Calculated properties

ωB97M-V//PBE0-D3(BJ) gives the gas-phase reaction ZnH(NH2) → Zn + NH3 (remark: not checked against measurements) a reaction enthalpy ΔHr at T = 298 K of 2.0 kJ/mol, a Gibbs energy change on reaction at 298 K and 1 bar of -26 kJ/mol, a Gibbs energy change on reaction at 500 K and 1 bar of -44 kJ/mol and a Gibbs energy change on reaction at 700 K and 1 bar of -62 kJ/mol.
ωB97M-V without VV10//ωB97X-D3(BJ) gives gaseous CS (name: carbon monosulfide) (remark: not checked against measurements) an orientationally averaged static electronic polarizability of 4.26 Å³.
LC-ωPBE-D3(BJ)/SMD//B3LYP-D4 predicts that the aqueous cleavage of the Si-O bond of Si(OSiH3)(OH)2-OSiH3 (a cluster model of SiO2) by H2SO4 (3 further explicit waters, etchant at 1 mol/L, its parts already together, an alternative to the lowest path found, associative path) (remark: this method missed its lab check) has a Δ‡G at 25 °C (greatest increase from the reactants or any preceding local minimum) of 87.9 kJ/mol.
r2SCAN+rVV10//rev-vdW-DF2 gives CH3CH2CH2CH adsorbed on Ru(0001) (remark: the same calculation in rev-vdW-DF2 missed its lab check) a formation energy with CH₄(g) and H₂(g) as reference states of 2.17 eV.
r2SCAN-D4//ωB97X-D3(BJ) gives gaseous ReH3 (name: rhenium trihydride) (remark: not checked against measurements; a ground state's spin is unsure) a vertical ionization potential of 8.87 eV, an adiabatic ionization energy of 7.67 eV and an EA_vert of 1.27 eV.
transition-state theory on optB88-vdW//r2SCAN+rVV10 predicts that the reaction [C4H12NSi]H* + Hf(NMe2)4 → [C4H12NSi]Hf(NMe2)3* + HNMe2 (Hf(NMe2)4 = tetrakis(dimethylamido)hafnium) at a full inhibitor layer of bis(dimethylamino)dimethylsilane (bound by SiMe2(NMe2)2 + 2 H* → SiC4H13N* + C2H7N; 2.0 per nm²) on model native oxide of W: a-WO₃, 4.1 OH nm⁻² (1.46 nm² supercell, gas pressure 10 Pa) (remark: not checked against measurements; one patch of a glass that a learned potential made; other bonds change too; the reference layer relaxed to a lower form; with estimated vibrations) has a −kB d ln k_des/d(1/T) of the gaseous product at 250 °C of 0.80 eV and a log10 of the desorption rate constant of the gaseous product in s⁻¹ at 250 °C of 9.4.
PBEsol on r2SCAN+rVV10 geometries gives a (110)-oriented rock-salt MgO/BeO superlattice (7 and 1 cation planes in turn, stress-free, space group Pm, pseudocubic axes a ≤ b) (remark: this method missed its lab check) an optical dielectric constant along the a axis of 3.15, an electronic dielectric constant ε∞ along b of 3.15 and an ε∞ along c of 3.16.
r2SCAN-D4//ωB97X-D3(BJ) gives the gas-phase dissociative ionization e⁻ + InH2(NEtMe) → InH2⁺ + NEtMe + 2 e⁻ (remark: not checked against measurements) a thermochemical onset at 0 K of 9.24 eV.
r2SCAN+rVV10 gives a short-circuited Mo(110)/Hf₀.₅Zr₀.₅O₂(001)/Mo(110) capacitor with a polar Pca2_1 film (8 cation planes thick, ordered alloy, at +1% biaxial strain, bcc Mo strained to fit the film, abrupt single-domain model, polarization counted from cubic fluorite, planes counted from the interface that the polarization points away from) (remark: not checked against measurements) an out-of-plane component of the cation–anion relative polar displacement for cation layer 2 of 0.26 Å, an out-of-plane component of the cation–anion relative polar displacement for cation layer 3 of 0.27 Å, an out-of-plane component of the cation–anion relative polar displacement for cation layer 4 of 0.27 Å, an out-of-plane component of the cation–anion relative polar displacement for cation layer 5 of 0.28 Å, an out-of-plane component of the cation–anion relative polar displacement for cation layer 6 of 0.27 Å and an out-of-plane component of the cation–anion relative polar displacement for cation layer 7 of 0.29 Å.
r2SCAN-D4//ωB97X-D3(BJ) predicts that the gas-phase dissociative ionization e⁻ + PdCpF → PdCp⁺ + F + 2 e⁻ (remark: not checked against measurements; a ground state's spin is unsure) has a thermochemical onset at 0 K of 10.86 eV.
r2SCAN-D4//ωB97X-D3(BJ) predicts that the gas-phase dissociation AlMe(iBu) → Al(iBu) + CH3 (remark: not checked against measurements) has a BDE(0 K) of 2.08 eV.
r2SCAN+rVV10 gives AlMe3 adsorbed on bare CoSi2(111), ending in a Si-Co-Si trilayer (molecular adsorption, coverage 0.91 nm⁻²) (remark: at best metastable, as a reacted form is lower in r2SCAN+rVV10) a shortest interfacial Al-Co bond, adsorbate Al to substrate Co of 2.67 Å, a shortest interfacial Al-Si bond, adsorbate Al to substrate Si of 2.54 Å, a shortest interfacial C-Co bond, adsorbate C to substrate Co of 2.14 Å, a maximum adsorption-induced Al–C bond length change of 0.254 Å and a maximum adsorption-induced C–H bond length change of 0.021 Å.
ωB97X-D3(BJ) gives the gas-phase protolysis Ru(dmpd)2 + HCOOH → Ru(HCOO)(dmpd) + Hdmpd (Hdmpd: 2,4-dimethyl-1,3-pentadiene, dmpd: 2,4-dimethylpentadienyl) a length of the reacting Ru–C bond in the first reactant of 2.15 Å, a Mayer bond index for the Ru-C bond that reacts in the first reactant of 2.79, a net charge on the Ru atom in reactant 1 by Hirshfeld partitioning of 0.38 e, a H–O interatomic distance for the bond undergoing reaction in the second reactant of 0.97 Å and a MBO of the reacting H–O bond in reactant 2 of 0.95.
PBE0-D3(BJ)//ωB97X-D3(BJ) predicts that gaseous CrCl3⁺ (triplet, cation of: chromium trichloride) has an electronic energy difference E(quintet) − E(triplet) of 0.70 eV.
HSE06 predicts that Pd on Si's site in diamond cubic Si (Fd-3m) (in its lowest form at each charge) (remark: the spin is unsure) has a V_rel (q = 0) of -2.2 Å³, a (dE_f/dε_∥)_min over orientations, (001) biaxial strain, tension positive, q = 0 of -68 meV/%, a maximum dE_f/dε over defect orientations for biaxial tensile strain in the (001) plane, charge state 0 of 182 meV/%, a rate of change of the formation energy with uniaxial-stress tensile strain along [110], q = 0, lowest value over orientations of -62 meV/% and a strain derivative of the defect formation energy for uniaxial stress along [110] (tensile strain positive), charge state 0, maximum over defect orientations of 85 meV/%.
rev-vdW-DF2//r2SCAN+rVV10 predicts that Ta(NMe2)5 adsorbed on β-Si3N4(0001) with 6.0 F and 6.0 NH per nm² (molecular adsorption, coverage 0.67 nm⁻²) (remark: not checked against measurements) has an adsorbate binding energy Eb (more negative = stronger binding) of -0.58 eV.
CCSD(T)//ωB97X-D3(BJ) gives gaseous ZrFCl2 (name: dichlorofluorozirconium) a vertical ionization potential of 8.13 eV.
r2SCAN+rVV10//rev-vdW-DF2 gives the reaction Al(N(CH3)2)(iPr-amd)* → Al(iPr-amd)* + N(CH3)2* on Al-terminated θ-CuAl2(001) (iPr-amd: N,N'-diisopropylacetamidinate) (remark: the same calculation in rev-vdW-DF2 missed its lab check) an activation energy from the adsorbed reactant of 1.26 eV.
scalar-relativistic CCSD(T) gives the B–Kr pair (neutral atoms, isolated) (most stable electronic state found, E = 0 for the dissociated atoms) (remark: not checked against measurements) a pair potential V(r) at r = 0.4 Å of 788.9 eV, a pair potential V(r) at r = 0.45 Å of 572.8 eV, a pair potential V(r) at r = 0.5 Å of 425.5 eV, a pair potential V(r) at r = 0.6 Å of 251.3 eV, a pair potential V(r) at r = 0.7 Å of 159.8 eV and a pair potential V(r) at r = 0.8 Å of 104.9 eV.
PBEsol on r2SCAN+rVV10 geometries gives perovskite SrHfO₃:Ga,Ta (1 Ga_Hf + 1 Ta_Hf per 8 f.u.) (stress-free P1̄ structure, most stable ordering found, pseudocubic frame with a ≤ b ≤ c) (remark: not checked against measurements) a mean Born dynamical charge of tantalum in the a direction of 6.96 e, a mean Ta BEC along b of 7.04 e, an average c-axis Born charge of tantalum of 6.46 e, a mean Born dynamical charge of gallium in the a direction of 3.77 e, a mean Ga BEC along b of 3.79 e and an average c-axis Born charge of gallium of 4.14 e.
PBEsol gives zirconium dioxide (ZrO₂) (P4₂/nmc) (tetragonal structure, in shear on (010) along [001], other stresses relaxed) (remark: not checked against measurements) an engineering shear strain γm corresponding to the stress maximum of 5.2 %.
RPBE//PBE0-D3(BJ) gives the gas-phase reaction POF3 → PF3 + O (remark: not checked against measurements) a reaction enthalpy ΔrH at T = 298 K of 516.2 kJ/mol.
transition-state theory with Eckart tunneling on ωB97M-V//ωB97X-D3(BJ) predicts that the gas-phase oxidative addition Pt(acac)2 + Si2H6 → Pt(SiH3)2(acac)2 (acac: acetylacetonate) (remark: this method missed its lab check on rates; may be far slower at low pressure) has a log10 of the high-pressure-limit rate constant (cm³ molecule⁻¹ s⁻¹) at 100 °C of -28.9, a log10 of the high-pressure-limit rate constant (cm³ molecule⁻¹ s⁻¹) at 200 °C of -25.8, a log10 of the high-pressure-limit rate constant (cm³ molecule⁻¹ s⁻¹) at 300 °C of -23.7 and a log10 of the high-pressure-limit rate constant (cm³ molecule⁻¹ s⁻¹) at 400 °C of -22.3.
PBEsol gives an ordered alloy with S on 1 of 8 N sites in AlN (P63mc) (wurtzite structure, neutral Al8N7S cell of symmetry P3m1, in shear on (10-10) along [-12-10], other stresses relaxed) a τ_true(γ = 1.4%) of 1.45 GPa, a τ_true(γ = 3.5%) of 3.60 GPa, a τ_true(γ = 7%) of 6.97 GPa, a τ_true(γ = 10.5%) of 9.94 GPa, a τ_true(γ = 14%) of 12.3 GPa and a τ_true(γ = 17.5%) of 14.0 GPa.
transition-state theory on HSE06-D3(BJ)//r2SCAN+rVV10 predicts that (dimethylamino)trimethylsilane adsorbed on OH-terminated hexagonal La₂O₃(0001) at a coverage of 10.0 OH nm⁻² (1.20 nm² supercell, gas pressure 10 Pa) (remark: not checked against measurements; the slab has a lower form; the surface has many forms, and lower ones may exist) has a log10 of the equilibrium fractional coverage by the intact molecule at 250 °C, ignoring reactions of -5.4.
r2SCAN + T-matrix and Boltzmann transport gives the Mg_Ge defect in zinc-blende GeSi (F4̄3m) (ordered model, q = -2, n_def = 1×10²⁰ cm⁻³, without phonon-carrier scattering) (remark: this method missed its lab check on dopants that give free carriers; the change in the bonds probably reaches beyond the atoms calculated; the real, disordered material conducts heat much less well) an average phonon-defect scattering rate at 0.5 THz of 0.031 ns⁻¹, an average phonon-defect scattering rate at 1 THz of 0.51 ns⁻¹, an average phonon-defect scattering rate at 1.5 THz of 3.0 ns⁻¹, an average phonon-defect scattering rate at 2 THz of 15 ns⁻¹, an average phonon-defect scattering rate at 3 THz of 110 ns⁻¹ and an average phonon-defect scattering rate at 4 THz of 57 ns⁻¹.
r2SCAN + T-matrix and Boltzmann transport gives the Fᵢ defect in magnesia (MgO) (N_defect = 1e20 cm^-3, charge state -1, free-carrier scattering omitted) (remark: this method missed its lab check on dopants that give free carriers; the defect's scattering is probably a little low; may not be converged in the phonon mesh) a lattice thermal conductivity at 300 K with a boundary scattering length of 20 nm of 15.1 W/m-K, a lattice thermal conductivity at 300 K with a boundary scattering length of 100 nm of 22.3 W/m-K and a lattice thermal conductivity at 300 K with a boundary scattering length of 1000 nm of 28.3 W/m-K.
r2SCAN with HSE06 band edges predicts that the Znᵢ defect in alpha-gallium(III) oxide (Δμi = 0 for all elements, relative to the elemental phases) (remark: a lower state may be missing; not checked against measurements) has a formation energy with the Fermi level at midgap of 0.62 eV and a most stable charge state with the Fermi level at midgap of 2 e.
rev-vdW-DF2 with HSE06 band edges predicts that the Tiᵢ defect in AlAs₄In₃ (P4̄3m) (ordered alloy, chemical potentials referenced to the elemental phases) (remark: a lower state may be missing; not checked against measurements) has a formation energy with the Fermi level at midgap of 1.03 eV and a most stable charge state with the Fermi level at midgap of 3 e.
optB88-vdW//rev-vdW-DF2 predicts that the reaction WHO2Cl* + H* → WO2Cl* + H2* on W(110) (remark: this method puts whole depositions too far uphill) has an energy of reaction with all species adsorbed separately of 0.55 eV.
r2SCAN-D4//PBE0-D3(BJ) predicts that the gas-phase reaction SnCl3(NiPr2) → SnHCl3 + iPrN=CMe2 (remark: not checked against measurements) has a reaction enthalpy ΔHr at T = 298 K of 74.3 kJ/mol.
r2SCAN+rVV10 gives the reaction OH* + Si(OH)(OtBu)3 → C12H27O4Si* + H2O (Si(OH)(OtBu)3 = tris(tert-butoxy)(hydroxy)silane) on methylated a-SiO₂ (SiOCH model) with 2.8 Si-CH₃ and 1.4 OH per nm² (in-plane cell area 1.45 nm²) (remark: one patch of a glass that a learned potential made; the slab may have a lower form) a product-state length of the newly formed Si–O bond of 1.61 Å.